First-principles data

AgCu3Hf2S4Se2 [#1] / LC-ωPBE / computed lowest direct bandgap: 6.453 eV
Cs4N8Sb3Ta [#81] / LAK (remark: doubtful) / average electron effective mass: 0.82 m_e
Ag6Cu [#148] / vdW-DF3-opt1 / cell volume per atom: 16 Å3/atom
Fe4GeP3Sr2 [#38] / DFT (PBEsol) / enthalpy of formation: -0.8 eV per atom
GeSb2Se4, sheet / GW (G0W0@r²SCAN) / computed lowest direct bandgap: 0.808 eV
CoFePd2 [#44], with the lattice vectors of Mn2FeCo / DFT (PBEsol) / mean nearest-neighbour distance: 2.292 Å / avg. NN distance at the Pd site (8 neighbors): 2.471 Å
zinc blende CTi [#216] / PET-MAD-S 1.6 (machine-learned potential) / bulk modulus B0: 162 GPa [lab value: CTi (cubic, Fm-3m): bulk modulus = 242 GPa (polycrystal, 293 K)]
Cd3HgS4 [R3m], +1% biaxial strain in the (11-20) plane / DFT (r2SCAN) / median photon energy of the optical transitions: 5.496 eV / strain energy per atom: 1.210 meV atom⁻¹ / avg. in-plane stress (+ = tension): 0.866 GPa
InScSeTe2 [#166] / DFT-LDA (remark: doubtful: it includes the strain energy of another functional's geometry) / enthalpy of formation: -0.8 eV per atom
Ga6AlP3As4 [Imm2] / DFT (PBEsol) / cell volume per atom: 22 Å3/atom
Pt5Ni2 [I4/mmm], +0.5% uniaxial strain along [110] / DFT (PBEsol) / length of lattice vector a: 2.743 Å / unit-cell parameter c: 25.61 Å / mass density: 18.84 g/cc / mean nearest-neighbour distance: 2.597 Å / minimum first-shell distance around Pt: 2.575 Å / distance from platinum to the furthest atom in its first coordination sphere: 3.123 Å
NiRh2Al3 [P-3m1] / SCAN / density of states within about 0.2 eV of the Fermi energy: 0.600 states/eV per atom